Simulation summary

At the hybrid DFT (HSE06) level, the Va_Ga-Fe_Ga complex in wurtzite GaN (P6₃mc, #186) (charge -3, spin 5/2, about C1 symmetry, nucleus: Ga with 4 N at 1.92 to 1.96 Å, 3.2 Å from the atom with the most spin, the higher in isotropic coupling's size of 2 such) (remark: the isotropic part lacks core polarization) shows a ⁶⁹Ga isotropic hyperfine coupling of 7.55 MHz and an anisotropic part (A∥ − a_iso)/2 of the ⁶⁹Ga hyperfine interaction of 0.76 MHz. According to r2SCAN+rVV10//rev-vdW-DF2, the reaction Me-amd* + N2H4* → HMe-amd* + NH2NH* on Ru(10-15) (HMe-amd: N,N'-dimethylacetamidine, Me-amd: N,N'-dimethylacetamidinate) (remark: not checked against measurements) has a Δ_rE for separately adsorbed species of -0.12 eV.